Simulation summary

A surface Si atom (bonded to H and 3 N; 0.3 Å below the adsorbate-free surface's top heavy atom) beside intact adsorbed SiHMe3 on bare β-Si3N4 (0001) surface (coverage 0.67 per nm²) was studied in HSE06 ΔSCF on r²SCAN+rVV10 geometries (remark: its lab check passed, but had no case like this; the surface is metastable, as it has a lower form; at best metastable, as a reacted form is lower), where its Si 2p3/2 BE (vs. E_vac of the adsorbate-free surface, one-point calibration to experiment) equals 106.95 eV and its Si 2p3/2 CLS relative to the substrate component equals 0.14 eV.